formula	case	theory	remark	segregation energy from an interstitial site in bulk Rh (negative if bound) (most stable site) [eV]
N at the coincidence interface of Rh(111) with N-terminated wurtzite AlN(000-1)	interfacial solute density of one atom per 0.75 nm², 4:3 surface cells in coincidence at 30°, AlN side strained by -0.1% and -0.1%	RPBE	not checked against measurements; an idealized interface, with no sites tried inside the AlN	-0.60
boron at the coincidence interface of rhodium (111) with silicon-terminated 3C-SiC(111)	interfacial solute density of one atom per 0.75 nm², 4:3 surface cells in coincidence at 30°, SiC side strained by 0.7% and 0.7%	PBEsol	not checked against measurements; an idealized interface, with no sites tried inside the SiC	-0.27